1. low-density amorphous InGaZnO4 (4.75 g/cm³), O atom (bonded to 2 Ga and 1 Zn; 2.90 Å from the defect) at an O vacancy (charge 0; the missing O was bonded to 1 In, 2 Ga and 1 Zn; nearest metals Ga at 1.6 Å, In at 2.1 Å, Ga at 2.2 Å, Zn at 2.5 Å and Ga at 2.9 Å): r²SCAN (remark: not checked against measurements; a learned potential made the glass; with the core hole its sign may differ) O 1s binding energy shift without final-state effects, relative to the O average in the defect-free film -0.32 eV, initial-state O 1s core-level binding energy shift relative to the same atom in the defect-free structure 0.00 eV